{"compound": "(111) surface of diamond covered with hydrogen except at the reaction site", "system": "reaction H(g) + F* → HF(g) (abstraction by a radical) at a surface C atom, C-H at a neighbouring site, 0.88 nm² periodic surface cell", "method": "r²SCAN+rVV10", "d(H–F) at the TS (bond formed) [angstrom]": 1.31, "transition-state interatomic distance of the C–F bond broken in the reaction [angstrom]": 1.72, "lower bound on the imaginary mode frequency at the first-order saddle point [cm⁻¹]": 1127}